Ruddlesden-Popper phase Sr5Ti4O13 with 2 Sn substituted for Ti in a cell of 2 formula units, lowest arrangement found, stress-free, space group Aea2, the ideal Ruddlesden-Popper cell's axes a ≤ b
functional: PBEsol on r2SCAN+rVV10 geometries
remark: this method missed its lab check; its symmetry isn't settled
ε_∞,aa: 5.37
bb component of the electronic dielectric tensor: 5.37
ε_∞ (E ∥ c): 5.18

a-InGaZnO (In:Ga:Zn = 2:1:2), Ga atom (bonded to 4 O; 3.47 Å from the defect) at interstitial H (charge +1; as a hydroxyl; nearest metals Zn at 2.5 Å, Ga at 2.5 Å, Zn at 2.5 Å, In at 2.7 Å and In at 2.7 Å)
functional: r2SCAN
remark: such values missed their lab check; a learned potential made the glass; includes a lasting rearrangement of the glass
C_Q(⁷¹Ga): 29.4 MHz
quadrupolar asymmetry parameter η_Q: 0.28

adsorbed I atom on the Si-terminated NbSi2(10-12) surface precovered with 7.8 F atoms/nm², in-plane cell area 1.53 nm²
functional: rev-vdW-DF2
remark: the surface itself rearranges; the layer has a lower arrangement that the search missed
nearest-neighbour I_ads–Si_surf distance: 2.58 Å
nearest-neighbour I_ads–Nb_surf distance: 3.01 Å

single C atom adsorbed on Au(100)
functional: r2SCAN+rVV10
remark: not checked against measurements
E_b of the adatom relative to the free atom (negative = bound): -4.521 eV

M-phase (P21/c) ZrO2 (-111) film with 6 layers of metal ions and vacuum on both sides, clean surfaces, 2 Ga substituting for Zr and 1 O vacancy per 44 Å² cell, dopants in the surface cation layer
functional: one-shot HSE06 on r2SCAN+rVV10 orbitals and geometries
remark: not checked against measurements; the k-mesh can miss a band edge
ionization potential (IP) at the face nearest the dopants: 7.86 eV
far-side ionization potential (IP): 7.59 eV
electron affinity E_ea of the film face nearer the dopant atoms: 2.69 eV
EA (far face): 2.42 eV
calculated energy band gap (counting any surface states): 5.2 eV

an extra O atom in amorphous Ru50Zr50, in one cell, at the most stable site, with nearby atoms Zr 2.08, Zr 2.08, Zr 2.15, Zr 2.40, Zr 2.47 Å away, without zero-point energy
functional: PBEsol on rescaled r2SCAN geometries
remark: not checked against measurements; a learned potential made the glass
lowest site solution energy per atom referenced to gaseous O2 in its triplet state: -4.64 eV

wurtzite AlN in P63mc, Ga on Al's site next to Ti on Al's site, charge 0, spin 1/2, about C1 symmetry
functional: HSE06
net spin magnetization summed over all Al sites: 0.04 electrons
net spin magnetization summed over all Ga sites: 0.01 electrons
net spin magnetization summed over all N sites: 0.08 electrons
net spin magnetization summed over all Ti sites: 0.87 electrons

Si(100)-(2×1), with one NH2 and one H on each dimer, and every NH2 on the same side of the row, band of the Si-N stretch of NH2 bonded to Si (3 modes per cell) at the reacting site after the step N-H* + MoO2Cl2 → N-MoO2Cl* + HCl, 1.2 nm² cell
functional: PBEsol
remark: not checked against measurements; the product may have lower forms; rough, from few k-points
infrared intensity per cell, sum of the two in-plane polarizations: 54 km/mol